| Compound | Symmetry | Case | Theory | Theoretical band-gap energy [eV] |
|---|---|---|---|---|
| Sr8Co3Ru | Pm-3m, No. 221 | in the Sr8RuIr3 lattice | DFT (PBEsol) | 0.00 |